Relaxed structures from a DFT study of OH adsorbed on AlN(0001), with OH on three in four of the top Al atoms and H2O on the rest

They can include metastable forms and reference structures, such as a clean host or a free molecule. Learned potentials proposed many of the starting structures, and made any amorphous part.

A slab (Al48H25N48O13, net moment 1 μB), relaxed in r2SCAN+rVV10 with the first 57 atoms held:
134
Lattice="10.7517 0 0 -5.3759 9.3113 0 0 0 28" pbc="T T F"
H 1.787 0.009 5.001
H -0.886 1.552 5
H 1.787 3.095 5.001
H 7.163 3.113 5
H 4.49 4.656 5.001
H 1.786 6.216 5.001
H 7.163 6.199 5.001
H -0.886 7.76 5.001
H 1.787 9.302 5.001
N 7.169 0.002 6.023
N 4.48 1.552 6.023
N 9.854 1.552 6.022
N 1.793 3.105 6.023
N 7.169 3.102 6.023
N -0.896 4.656 6.023
N 4.478 4.656 6.023
N -3.583 6.209 6.023
N 1.793 6.206 6.023
N -0.898 7.76 6.023
N 4.48 7.759 6.023
N -3.583 9.31 6.023
Al 3.62 0.064 6.588
Al 0.896 1.552 6.617
Al 6.199 1.552 6.587
Al 3.621 3.04 6.587
Al -1.756 3.167 6.588
Al 0.823 4.655 6.587
Al 6.272 4.655 6.618
Al -1.755 6.144 6.587
Al 3.62 6.271 6.587
Al 0.896 7.76 6.617
Al 6.199 7.759 6.587
Al 3.621 9.248 6.588
N 3.584 0 8.482
N 8.96 0 8.482
N 0.896 1.552 8.482
N 6.272 1.552 8.482
N -1.792 3.104 8.482
N 3.584 3.104 8.482
N 0.896 4.656 8.482
N 6.272 4.656 8.482
N -1.792 6.207 8.482
N 3.584 6.207 8.482
N -4.48 7.759 8.482
N 0.896 7.759 8.482
Al 1.792 0 9.071
Al 7.168 0 9.071
Al -0.896 1.552 9.071
Al 4.48 1.552 9.071
Al 1.792 3.104 9.071
Al 7.168 3.104 9.071
Al -0.896 4.656 9.071
Al 4.48 4.656 9.071
Al -3.584 6.207 9.071
Al 1.792 6.207 9.071
Al -0.896 7.759 9.071
Al 4.48 7.759 9.071
N 1.779 0.007 10.95
N 4.483 1.554 10.949
N 9.852 1.555 10.949
N -0.895 7.761 10.949
N 1.795 3.103 10.957
N 7.165 3.11 10.95
N -0.891 4.649 10.955
N 4.484 4.652 10.953
N -3.582 6.205 10.954
N 1.785 6.209 10.955
N 4.487 7.752 10.954
N 1.794 9.305 10.953
Al 3.573 0.008 11.544
Al 0.886 1.562 11.578
Al 6.276 1.556 11.557
Al 3.587 3.101 11.578
Al 8.955 3.105 11.579
Al 0.897 4.651 11.586
Al 6.273 4.658 11.581
Al -1.787 6.199 11.558
Al 3.581 6.201 11.561
Al -4.473 7.758 11.575
Al 0.893 7.758 11.565
Al 3.594 9.306 11.553
N 3.559 0.006 13.411
N 6.287 1.541 13.436
N -1.771 6.205 13.434
N 3.572 6.196 13.437
N 3.596 9.285 13.431
N 0.867 1.571 13.451
N 3.602 3.09 13.466
N 8.945 3.105 13.46
N 0.904 4.653 13.476
N 6.276 4.666 13.46
N -4.465 7.757 13.47
N 0.878 7.769 13.457
Al 4.49 1.525 14.043
Al 4.493 7.738 14.03
Al -0.921 7.772 13.98
Al 1.806 9.307 13.987
Al 1.773 0.028 14.054
Al 9.831 1.544 14.071
Al 1.8 3.092 14.09
Al 7.156 3.102 14.086
Al -0.893 4.642 14.081
Al 4.482 4.655 14.064
Al -3.558 6.205 14.067
Al 1.786 6.212 14.068
O 1.752 0.121 15.809
O 4.609 1.198 15.782
O 9.54 1.312 15.789
O 1.805 2.944 15.833
O 6.894 3.047 15.819
O -1.058 4.617 15.829
O 4.408 4.792 15.824
O -3.327 6.291 15.824
O 1.729 6.457 15.813
O 4.403 7.512 15.814
O -1.014 8.011 15.813
O 1.99 9.118 15.823
H 4.424 6.553 16.05
H -0.941 9.05 15.984
H 8.219 0.262 16.096
H 1.8 1.051 16.105
H -2.654 5.647 16.121
H 2.001 8.142 16.063
H 5.385 1.608 16.195
H -1.874 7.693 16.154
H 2.59 3.282 16.278
H 5.15 4.348 16.261
H -0.288 4.893 16.337
H -0.847 1.95 16.409
H 7.661 3.17 16.385
H 2.307 5.907 16.352
H -4.45 8.586 16.721
H 6.458 7.054 16.837
O 5.922 7.793 17.269

A slab (Al48H25N48O13, net moment 1 μB), relaxed in r2SCAN+rVV10 with the first 57 atoms held:
134
Lattice="10.7517 0 0 -5.3759 9.3113 0 0 0 28" pbc="T T F"
H 1.787 0.009 5.001
H -0.886 1.552 5
H 1.787 3.095 5.001
H 7.163 3.113 5
H 4.49 4.656 5.001
H 1.786 6.216 5.001
H 7.163 6.199 5.001
H -0.886 7.76 5.001
H 1.787 9.302 5.001
N 7.169 0.002 6.023
N 4.48 1.552 6.023
N 9.854 1.552 6.022
N 1.793 3.105 6.023
N 7.169 3.102 6.023
N -0.896 4.656 6.023
N 4.478 4.656 6.023
N -3.583 6.209 6.023
N 1.793 6.206 6.023
N -0.898 7.76 6.023
N 4.48 7.759 6.023
N -3.583 9.31 6.023
Al 3.62 0.064 6.588
Al 0.896 1.552 6.617
Al 6.199 1.552 6.587
Al 3.621 3.04 6.587
Al -1.756 3.167 6.588
Al 0.823 4.655 6.587
Al 6.272 4.655 6.618
Al -1.755 6.144 6.587
Al 3.62 6.271 6.587
Al 0.896 7.76 6.617
Al 6.199 7.759 6.587
Al 3.621 9.248 6.588
N 3.584 0 8.482
N 8.96 0 8.482
N 0.896 1.552 8.482
N 6.272 1.552 8.482
N -1.792 3.104 8.482
N 3.584 3.104 8.482
N 0.896 4.656 8.482
N 6.272 4.656 8.482
N -1.792 6.207 8.482
N 3.584 6.207 8.482
N -4.48 7.759 8.482
N 0.896 7.759 8.482
Al 1.792 0 9.071
Al 7.168 0 9.071
Al -0.896 1.552 9.071
Al 4.48 1.552 9.071
Al 1.792 3.104 9.071
Al 7.168 3.104 9.071
Al -0.896 4.656 9.071
Al 4.48 4.656 9.071
Al -3.584 6.207 9.071
Al 1.792 6.207 9.071
Al -0.896 7.759 9.071
Al 4.48 7.759 9.071
N 9.851 1.554 10.947
N 4.483 4.656 10.948
N 4.487 7.755 10.949
N 1.787 0.007 10.951
N 4.483 1.549 10.955
N 1.788 3.102 10.952
N 7.161 3.11 10.955
N -0.885 4.652 10.953
N 1.791 6.214 10.956
N 7.172 6.197 10.951
N -0.897 7.764 10.952
N 1.789 9.308 10.957
Al 3.577 0.003 11.575
Al 0.884 1.555 11.573
Al 6.272 1.556 11.57
Al 3.584 3.103 11.558
Al 8.956 3.108 11.569
Al 0.904 4.658 11.579
Al 6.266 4.657 11.586
Al -1.783 6.202 11.563
Al 3.587 6.205 11.564
Al -4.468 7.753 11.557
Al 0.887 7.758 11.577
Al 3.59 9.307 11.551
N 0.86 1.555 13.449
N 3.583 3.096 13.426
N 8.947 3.111 13.444
N -1.77 6.193 13.433
N 3.594 6.209 13.445
N -4.459 7.742 13.432
N 3.591 9.286 13.428
N 3.56 0.008 13.46
N 6.282 1.544 13.464
N 0.926 4.663 13.476
N 6.253 4.662 13.471
N 0.876 7.767 13.461
Al 4.502 7.743 14.004
Al 1.798 9.302 13.998
Al 1.767 0.002 14.06
Al 4.467 1.549 14.058
Al 9.817 1.549 14.068
Al 1.793 3.076 14.056
Al 7.159 3.109 14.089
Al -0.887 4.64 14.065
Al 4.46 4.638 14.082
Al -3.557 6.189 14.056
Al 1.805 6.233 14.081
Al -0.923 7.758 14.079
O 9.496 1.418 15.793
O 4.488 1.459 15.819
O 1.878 2.848 15.812
O 7.016 3.078 15.837
O -0.85 4.462 15.817
O 4.138 4.575 15.799
O -3.403 6.139 15.816
O 1.909 6.52 15.819
O -1.092 7.646 15.812
O 4.72 7.927 15.815
O -3.931 9.249 15.802
O 1.976 9.163 15.829
H 5.581 8.552 15.951
H 8.175 0.37 16.093
H -2.609 6.66 16.071
H 2.03 8.188 16.08
H 1.487 0.805 16.234
H 5.098 2.086 16.239
H 2.642 3.317 16.194
H 2.565 5.942 16.235
H -1.244 2.256 16.272
H 7.343 3.88 16.264
H -0.425 5.167 16.32
H -1.058 8.473 16.305
H 4.703 4.867 16.527
H 4.826 7.209 16.493
H 6.36 6.133 16.979
O 5.522 6.123 17.557
H 5.766 6.345 18.458

A slab (Al48H25N48O13, net moment 1 μB), relaxed in r2SCAN+rVV10 with the first 57 atoms held:
134
Lattice="10.7517 0 0 -5.3759 9.3113 0 0 0 28" pbc="T T F"
H 1.787 0.009 5.001
H -0.886 1.552 5
H 1.787 3.095 5.001
H 7.163 3.113 5
H 4.49 4.656 5.001
H 1.786 6.216 5.001
H 7.163 6.199 5.001
H -0.886 7.76 5.001
H 1.787 9.302 5.001
N 7.169 0.002 6.023
N 4.48 1.552 6.023
N 9.854 1.552 6.022
N 1.793 3.105 6.023
N 7.169 3.102 6.023
N -0.896 4.656 6.023
N 4.478 4.656 6.023
N -3.583 6.209 6.023
N 1.793 6.206 6.023
N -0.898 7.76 6.023
N 4.48 7.759 6.023
N -3.583 9.31 6.023
Al 3.62 0.064 6.588
Al 0.896 1.552 6.617
Al 6.199 1.552 6.587
Al 3.621 3.04 6.587
Al -1.756 3.167 6.588
Al 0.823 4.655 6.587
Al 6.272 4.655 6.618
Al -1.755 6.144 6.587
Al 3.62 6.271 6.587
Al 0.896 7.76 6.617
Al 6.199 7.759 6.587
Al 3.621 9.248 6.588
N 3.584 0 8.482
N 8.96 0 8.482
N 0.896 1.552 8.482
N 6.272 1.552 8.482
N -1.792 3.104 8.482
N 3.584 3.104 8.482
N 0.896 4.656 8.482
N 6.272 4.656 8.482
N -1.792 6.207 8.482
N 3.584 6.207 8.482
N -4.48 7.759 8.482
N 0.896 7.759 8.482
Al 1.792 0 9.071
Al 7.168 0 9.071
Al -0.896 1.552 9.071
Al 4.48 1.552 9.071
Al 1.792 3.104 9.071
Al 7.168 3.104 9.071
Al -0.896 4.656 9.071
Al 4.48 4.656 9.071
Al -3.584 6.207 9.071
Al 1.792 6.207 9.071
Al -0.896 7.759 9.071
Al 4.48 7.759 9.071
N 9.851 1.551 10.941
N 7.164 3.105 10.948
N 4.471 4.654 10.941
N 4.49 7.755 10.948
N 1.789 0.004 10.954
N 4.489 1.553 10.96
N 1.789 3.103 10.955
N -0.884 4.662 10.958
N -3.576 6.199 10.95
N 1.787 6.211 10.957
N -0.9 7.761 10.958
N 1.788 9.31 10.959
Al -1.789 3.111 11.548
Al 6.257 4.655 11.547
Al 3.583 0.009 11.57
Al 0.884 1.558 11.562
Al 6.277 1.557 11.581
Al 3.582 3.102 11.576
Al 0.906 4.655 11.595
Al -1.785 6.204 11.585
Al 3.584 6.208 11.566
Al -4.47 7.749 11.559
Al 0.888 7.758 11.576
Al 3.59 9.303 11.553
N 0.856 1.548 13.431
N -1.792 3.118 13.412
N 6.238 4.653 13.406
N 3.587 6.216 13.437
N -4.448 7.735 13.447
N 3.591 9.287 13.425
N 3.566 0.023 13.452
N 6.303 1.566 13.497
N 3.583 3.095 13.452
N 0.923 4.653 13.499
N -1.781 6.197 13.483
N 0.877 7.769 13.457
Al 1.774 0.005 13.991
Al 9.812 1.551 14.035
Al 7.183 3.156 14.015
Al 7.168 6.16 14.042
Al 1.808 9.297 14.013
Al 4.483 1.558 14.096
Al 1.795 3.063 14.087
Al -0.875 4.635 14.08
Al 4.457 4.657 14.062
Al 1.806 6.23 14.075
Al 4.5 7.748 14.057
Al -0.917 7.775 14.079
O 1.507 0.079 15.817
O 4.524 1.345 15.829
O 9.505 1.443 15.763
O 1.805 2.676 15.805
O 7.242 3.531 15.803
O -1.019 4.359 15.807
O 4.315 4.697 15.81
O 6.976 5.854 15.802
O 1.884 6.491 15.819
O -0.988 7.888 15.82
O 4.697 7.892 15.811
O 1.996 9.078 15.839
H 8.172 3.828 16.04
H 2 8.071 16.042
H -4.744 8.943 16.046
H 8.219 0.191 16.131
H 1.53 1.062 16.063
H -0.937 8.821 16.105
H 2.587 5.983 16.247
H 4.867 7.047 16.243
H -1.021 2.24 16.26
H 2.586 2.974 16.287
H 5.149 4.662 16.29
H 5.156 1.833 16.361
H -0.678 4.951 16.484
H -3.099 6.011 16.532
H -1.519 7.03 16.982
O -1.965 6.363 17.602
H -2.23 6.851 18.385

A slab (Al48H25N48O13, net moment 1 μB), relaxed in r2SCAN+rVV10 with the first 57 atoms held:
134
Lattice="10.7517 0 0 -5.3759 9.3113 0 0 0 28" pbc="T T F"
H 1.787 0.009 5.001
H -0.886 1.552 5
H 1.787 3.095 5.001
H 7.163 3.113 5
H 4.49 4.656 5.001
H 1.786 6.216 5.001
H 7.163 6.199 5.001
H -0.886 7.76 5.001
H 1.787 9.302 5.001
N 7.169 0.002 6.023
N 4.48 1.552 6.023
N 9.854 1.552 6.022
N 1.793 3.105 6.023
N 7.169 3.102 6.023
N -0.896 4.656 6.023
N 4.478 4.656 6.023
N -3.583 6.209 6.023
N 1.793 6.206 6.023
N -0.898 7.76 6.023
N 4.48 7.759 6.023
N -3.583 9.31 6.023
Al 3.62 0.064 6.588
Al 0.896 1.552 6.617
Al 6.199 1.552 6.587
Al 3.621 3.04 6.587
Al -1.756 3.167 6.588
Al 0.823 4.655 6.587
Al 6.272 4.655 6.618
Al -1.755 6.144 6.587
Al 3.62 6.271 6.587
Al 0.896 7.76 6.617
Al 6.199 7.759 6.587
Al 3.621 9.248 6.588
N 3.584 0 8.482
N 8.96 0 8.482
N 0.896 1.552 8.482
N 6.272 1.552 8.482
N -1.792 3.104 8.482
N 3.584 3.104 8.482
N 0.896 4.656 8.482
N 6.272 4.656 8.482
N -1.792 6.207 8.482
N 3.584 6.207 8.482
N -4.48 7.759 8.482
N 0.896 7.759 8.482
Al 1.792 0 9.071
Al 7.168 0 9.071
Al -0.896 1.552 9.071
Al 4.48 1.552 9.071
Al 1.792 3.104 9.071
Al 7.168 3.104 9.071
Al -0.896 4.656 9.071
Al 4.48 4.656 9.071
Al -3.584 6.207 9.071
Al 1.792 6.207 9.071
Al -0.896 7.759 9.071
Al 4.48 7.759 9.071
N 7.163 3.108 10.949
N -0.886 4.652 10.946
N 4.479 4.655 10.949
N 7.169 6.2 10.948
N 4.483 7.755 10.946
N 1.786 0.011 10.957
N 4.486 1.548 10.959
N -0.892 1.552 10.951
N 1.792 3.102 10.959
N 1.785 6.217 10.954
N -0.9 7.766 10.952
N 1.793 9.306 10.958
Al 3.576 0.005 11.58
Al 0.889 1.56 11.591
Al 6.28 1.553 11.567
Al -1.792 3.106 11.563
Al 3.588 3.101 11.568
Al 0.901 4.66 11.575
Al 6.265 4.654 11.566
Al -1.782 6.2 11.551
Al 3.581 6.208 11.564
Al -4.477 7.759 11.552
Al 0.884 7.761 11.577
Al 3.596 9.307 11.56
N 3.6 3.093 13.447
N 8.949 3.109 13.428
N -1.78 6.188 13.417
N 3.576 6.205 13.437
N -4.466 7.744 13.425
N 3.601 9.294 13.436
N 3.562 0.014 13.471
N 6.3 1.548 13.46
N 0.878 1.571 13.487
N 0.914 4.669 13.462
N 6.259 4.661 13.45
N 0.864 7.774 13.468
Al -3.569 6.2 13.974
Al 1.812 9.3 13.996
Al 4.5 1.543 14.055
Al 9.82 1.557 14.078
Al 1.806 3.109 14.051
Al 7.175 3.121 14.063
Al -0.887 4.635 14.07
Al 4.467 4.665 14.057
Al 1.793 6.23 14.067
Al -0.938 7.749 14.065
Al 4.494 7.741 14.063
Al -3.613 9.305 14.072
O 4.621 1.45 15.817
O 9.482 1.476 15.8
O 1.905 3.266 15.841
O 7.014 3.298 15.819
O -0.941 4.452 15.801
O 4.347 4.758 15.821
O -3.355 6.131 15.817
O 1.817 6.505 15.815
O -1.223 7.558 15.795
O 4.604 7.771 15.809
O 1.976 9.088 15.831
O -3.785 9.23 15.822
H -2.497 6.672 16.015
H 1.968 8.077 16.022
H 8.208 0.171 16.136
H 2.719 3.728 16.125
H 7.533 5.198 16.1
H -4.608 8.77 16.093
H 5.431 1.853 16.161
H 4.697 6.898 16.209
H -0.937 2.235 16.298
H 7.737 2.879 16.301
H 5.047 4.298 16.3
H -0.297 4.952 16.312
H 2.518 6.054 16.297
H -1.197 8.353 16.335
H 1.986 0.989 16.688
H 3.402 1.689 16.756
O 2.501 1.737 17.227

A slab (Al48H25N48O13, net moment 1 μB), relaxed in r2SCAN+rVV10 with the first 57 atoms held:
134
Lattice="10.7517 0 0 -5.3759 9.3113 0 0 0 28" pbc="T T F"
H 1.787 0.009 5.001
H -0.886 1.552 5
H 1.787 3.095 5.001
H 7.163 3.113 5
H 4.49 4.656 5.001
H 1.786 6.216 5.001
H 7.163 6.199 5.001
H -0.886 7.76 5.001
H 1.787 9.302 5.001
N 7.169 0.002 6.023
N 4.48 1.552 6.023
N 9.854 1.552 6.022
N 1.793 3.105 6.023
N 7.169 3.102 6.023
N -0.896 4.656 6.023
N 4.478 4.656 6.023
N -3.583 6.209 6.023
N 1.793 6.206 6.023
N -0.898 7.76 6.023
N 4.48 7.759 6.023
N -3.583 9.31 6.023
Al 3.62 0.064 6.588
Al 0.896 1.552 6.617
Al 6.199 1.552 6.587
Al 3.621 3.04 6.587
Al -1.756 3.167 6.588
Al 0.823 4.655 6.587
Al 6.272 4.655 6.618
Al -1.755 6.144 6.587
Al 3.62 6.271 6.587
Al 0.896 7.76 6.617
Al 6.199 7.759 6.587
Al 3.621 9.248 6.588
N 3.584 0 8.482
N 8.96 0 8.482
N 0.896 1.552 8.482
N 6.272 1.552 8.482
N -1.792 3.104 8.482
N 3.584 3.104 8.482
N 0.896 4.656 8.482
N 6.272 4.656 8.482
N -1.792 6.207 8.482
N 3.584 6.207 8.482
N -4.48 7.759 8.482
N 0.896 7.759 8.482
Al 1.792 0 9.071
Al 7.168 0 9.071
Al -0.896 1.552 9.071
Al 4.48 1.552 9.071
Al 1.792 3.104 9.071
Al 7.168 3.104 9.071
Al -0.896 4.656 9.071
Al 4.48 4.656 9.071
Al -3.584 6.207 9.071
Al 1.792 6.207 9.071
Al -0.896 7.759 9.071
Al 4.48 7.759 9.071
N 9.852 1.552 10.943
N -0.881 4.665 10.942
N -0.898 7.759 10.947
N 1.783 0.004 10.95
N 4.483 1.552 10.955
N 1.796 3.101 10.955
N 7.157 3.106 10.953
N 4.483 4.656 10.959
N 1.795 6.213 10.957
N 7.166 6.194 10.954
N 4.483 7.761 10.955
N 1.791 9.305 10.957
Al -1.789 3.12 11.526
Al 3.58 0 11.555
Al 6.27 1.545 11.57
Al 0.886 1.559 11.558
Al 3.59 3.103 11.585
Al 0.908 4.656 11.577
Al 6.265 4.653 11.596
Al -1.791 6.204 11.571
Al 3.59 6.211 11.578
Al 6.276 7.749 11.563
Al 0.886 7.755 11.574
Al 3.586 9.31 11.565
N 3.557 0 13.425
N 0.858 1.557 13.437
N -1.788 3.139 13.377
N -1.787 6.195 13.443
N -4.463 7.747 13.441
N 8.962 0.011 13.46
N 6.28 1.529 13.467
N 3.595 3.094 13.469
N 6.265 4.636 13.495
N 0.93 4.653 13.465
N 3.599 6.226 13.457
N 0.874 7.76 13.455
Al 1.776 0.001 13.985
Al 9.811 1.599 13.999
Al 7.2 3.084 14.008
Al 1.792 9.284 14.029
Al 4.468 1.528 14.073
Al 1.799 3.082 14.077
Al -0.878 4.659 14.058
Al 4.464 4.663 14.112
Al -3.569 6.199 14.097
Al 1.801 6.217 14.053
Al -0.927 7.753 14.071
Al 4.506 7.77 14.071
O 1.54 0.154 15.812
O 4.464 1.329 15.815
O 9.508 1.817 15.796
O 1.75 2.725 15.807
O 7.528 3.013 15.752
O -0.843 4.477 15.8
O 4.212 4.789 15.835
O -3.575 6.326 15.835
O 1.841 6.415 15.817
O -0.946 7.878 15.809
O 4.66 8.011 15.823
O 1.948 8.93 15.845
H 1.566 1.15 16.038
H -1.054 2.771 16.047
H 1.851 7.879 15.987
H 4.426 0.378 16.063
H -4.696 9.02 16.067
H 2.624 5.978 16.194
H -1.714 7.464 16.223
H 2.828 9.144 16.204
H 2.469 3.1 16.326
H -0.121 4.925 16.253
H -3.175 5.588 16.308
H 5.03 7.234 16.266
H 6.947 2.764 16.518
H 4.73 4.318 16.502
H 5.091 2.158 16.92
O 5.597 2.839 17.486
H 5.604 2.525 18.393

A slab (Al48H25N48O13, net moment 1 μB), relaxed in r2SCAN+rVV10 with the first 57 atoms held:
134
Lattice="10.7517 0 0 -5.3759 9.3113 0 0 0 28" pbc="T T F"
H 1.787 0.009 5.001
H -0.886 1.552 5
H 1.787 3.095 5.001
H 7.163 3.113 5
H 4.49 4.656 5.001
H 1.786 6.216 5.001
H 7.163 6.199 5.001
H -0.886 7.76 5.001
H 1.787 9.302 5.001
N 7.169 0.002 6.023
N 4.48 1.552 6.023
N 9.854 1.552 6.022
N 1.793 3.105 6.023
N 7.169 3.102 6.023
N -0.896 4.656 6.023
N 4.478 4.656 6.023
N -3.583 6.209 6.023
N 1.793 6.206 6.023
N -0.898 7.76 6.023
N 4.48 7.759 6.023
N -3.583 9.31 6.023
Al 3.62 0.064 6.588
Al 0.896 1.552 6.617
Al 6.199 1.552 6.587
Al 3.621 3.04 6.587
Al -1.756 3.167 6.588
Al 0.823 4.655 6.587
Al 6.272 4.655 6.618
Al -1.755 6.144 6.587
Al 3.62 6.271 6.587
Al 0.896 7.76 6.617
Al 6.199 7.759 6.587
Al 3.621 9.248 6.588
N 3.584 0 8.482
N 8.96 0 8.482
N 0.896 1.552 8.482
N 6.272 1.552 8.482
N -1.792 3.104 8.482
N 3.584 3.104 8.482
N 0.896 4.656 8.482
N 6.272 4.656 8.482
N -1.792 6.207 8.482
N 3.584 6.207 8.482
N -4.48 7.759 8.482
N 0.896 7.759 8.482
Al 1.792 0 9.071
Al 7.168 0 9.071
Al -0.896 1.552 9.071
Al 4.48 1.552 9.071
Al 1.792 3.104 9.071
Al 7.168 3.104 9.071
Al -0.896 4.656 9.071
Al 4.48 4.656 9.071
Al -3.584 6.207 9.071
Al 1.792 6.207 9.071
Al -0.896 7.759 9.071
Al 4.48 7.759 9.071
N -0.901 1.559 10.949
N 7.166 6.197 10.941
N -0.893 7.773 10.94
N 4.49 7.754 10.945
N 1.784 0.005 10.951
N 4.484 1.558 10.959
N 1.793 3.103 10.972
N 7.168 3.105 10.952
N 4.476 4.65 10.951
N -0.884 4.654 10.958
N 1.784 6.207 10.96
N 1.794 9.303 10.952
Al -1.788 6.217 11.53
Al 3.578 0.009 11.564
Al 6.279 1.549 11.566
Al 0.882 1.552 11.575
Al -1.794 3.111 11.578
Al 3.59 3.103 11.592
Al 0.9 4.656 11.597
Al 6.263 4.651 11.566
Al 3.586 6.209 11.564
Al -4.471 7.75 11.563
Al 0.889 7.758 11.572
Al 3.596 9.303 11.553
N 3.564 0.019 13.44
N 0.859 1.55 13.449
N 6.254 4.646 13.437
N -1.781 6.233 13.383
N 3.583 6.215 13.426
N -4.445 7.727 13.446
N 3.604 9.29 13.42
N 6.293 1.533 13.452
N -1.801 3.134 13.468
N 3.589 3.096 13.501
N 0.903 4.652 13.526
N 0.877 7.765 13.454
Al -0.926 4.698 14.036
Al -3.551 6.166 14.011
Al -0.919 7.778 14.044
Al -3.601 9.302 14.044
Al 1.819 9.292 13.997
Al 4.498 1.531 14.074
Al 9.811 1.548 14.075
Al 1.785 3.069 14.053
Al 7.151 3.102 14.075
Al 4.471 4.682 14.085
Al 1.81 6.238 14.082
Al 4.507 7.743 14.067
O 1.684 0.12 15.812
O 4.625 1.413 15.836
O 9.499 1.43 15.796
O 1.692 2.673 15.842
O 7.067 3.186 15.825
O -1.145 4.929 15.818
O 4.301 4.952 15.801
O -3.253 5.843 15.784
O 1.849 6.499 15.822
O -0.951 7.794 15.802
O 4.664 7.81 15.805
O 1.994 9.094 15.823
H 1.601 1.638 15.969
H 1.989 8.092 16.037
H 8.24 0.202 16.084
H 4.703 0.485 16.119
H 7.255 4.921 16.067
H -0.943 5.847 16.11
H 9.198 2.228 16.244
H 6.433 2.587 16.239
H 2.59 6.024 16.228
H 4.691 6.933 16.21
H -1.819 7.947 16.198
H -4.491 8.984 16.153
H 4.427 4.317 16.514
H 2.321 2.97 16.557
H 4.051 2.248 17.033
O 3.609 2.957 17.597
H 3.529 2.623 18.493

A slab (Al48H25N48O13, net moment 1 μB), relaxed in r2SCAN+rVV10 with the first 57 atoms held:
134
Lattice="10.7517 0 0 -5.3759 9.3113 0 0 0 28" pbc="T T F"
H 1.787 0.009 5.001
H -0.886 1.552 5
H 1.787 3.095 5.001
H 7.163 3.113 5
H 4.49 4.656 5.001
H 1.786 6.216 5.001
H 7.163 6.199 5.001
H -0.886 7.76 5.001
H 1.787 9.302 5.001
N 7.169 0.002 6.023
N 4.48 1.552 6.023
N 9.854 1.552 6.022
N 1.793 3.105 6.023
N 7.169 3.102 6.023
N -0.896 4.656 6.023
N 4.478 4.656 6.023
N -3.583 6.209 6.023
N 1.793 6.206 6.023
N -0.898 7.76 6.023
N 4.48 7.759 6.023
N -3.583 9.31 6.023
Al 3.62 0.064 6.588
Al 0.896 1.552 6.617
Al 6.199 1.552 6.587
Al 3.621 3.04 6.587
Al -1.756 3.167 6.588
Al 0.823 4.655 6.587
Al 6.272 4.655 6.618
Al -1.755 6.144 6.587
Al 3.62 6.271 6.587
Al 0.896 7.76 6.617
Al 6.199 7.759 6.587
Al 3.621 9.248 6.588
N 3.584 0 8.482
N 8.96 0 8.482
N 0.896 1.552 8.482
N 6.272 1.552 8.482
N -1.792 3.104 8.482
N 3.584 3.104 8.482
N 0.896 4.656 8.482
N 6.272 4.656 8.482
N -1.792 6.207 8.482
N 3.584 6.207 8.482
N -4.48 7.759 8.482
N 0.896 7.759 8.482
Al 1.792 0 9.071
Al 7.168 0 9.071
Al -0.896 1.552 9.071
Al 4.48 1.552 9.071
Al 1.792 3.104 9.071
Al 7.168 3.104 9.071
Al -0.896 4.656 9.071
Al 4.48 4.656 9.071
Al -3.584 6.207 9.071
Al 1.792 6.207 9.071
Al -0.896 7.759 9.071
Al 4.48 7.759 9.071
N 9.849 1.556 10.944
N 7.161 3.105 10.95
N 4.479 4.655 10.948
N 4.488 7.756 10.947
N 1.785 0.007 10.95
N 4.486 1.553 10.954
N 1.792 3.103 10.952
N -0.887 4.659 10.96
N -3.576 6.197 10.956
N 1.79 6.211 10.955
N -0.901 7.761 10.958
N 1.79 9.304 10.955
Al 3.58 0.009 11.563
Al 0.882 1.561 11.56
Al 6.276 1.551 11.571
Al 3.586 3.102 11.573
Al 8.954 3.111 11.562
Al 0.906 4.655 11.583
Al 6.264 4.652 11.57
Al -1.784 6.203 11.585
Al 3.586 6.209 11.565
Al -4.472 7.751 11.554
Al 0.888 7.756 11.573
Al 3.591 9.306 11.555
N 3.558 0.023 13.443
N 0.858 1.558 13.431
N 8.943 3.12 13.434
N 6.253 4.649 13.444
N 3.591 6.22 13.438
N -4.45 7.744 13.436
N 3.593 9.293 13.43
N 6.292 1.537 13.464
N 3.59 3.097 13.452
N 0.925 4.653 13.476
N -1.775 6.198 13.487
N 0.874 7.762 13.454
Al 1.768 0.011 13.984
Al 9.813 1.558 14.047
Al 7.175 6.186 14.04
Al 1.806 9.29 14.002
Al 4.486 1.552 14.078
Al 1.8 3.075 14.071
Al 7.16 3.112 14.065
Al -0.872 4.633 14.072
Al 4.46 4.664 14.068
Al 1.805 6.224 14.063
Al -0.918 7.784 14.072
Al 4.503 7.753 14.055
O 1.468 0.051 15.806
O 4.508 1.413 15.822
O 9.53 1.47 15.781
O 1.725 2.8 15.813
O 6.994 3.261 15.82
O -0.789 4.474 15.834
O 4.283 4.811 15.808
O 7.05 6.037 15.827
O 1.882 6.478 15.812
O -1.025 7.934 15.814
O 4.703 7.901 15.81
O 1.986 9.038 15.83
H 1.962 8.015 16.015
H -4.781 8.861 16.011
H 8.218 0.098 16.143
H 1.433 0.996 16.105
H 6.997 5.094 16.096
H -1.001 8.863 16.116
H 5.282 1.796 16.247
H 0.112 4.42 16.179
H 2.627 6.012 16.221
H 4.947 7.066 16.231
H -0.935 2.256 16.261
H 7.669 2.802 16.329
H 2.533 3.022 16.289
H 4.836 4.251 16.361
H -1.704 7.015 16.702
H -1.602 5.442 16.751
O -2.091 6.197 17.23
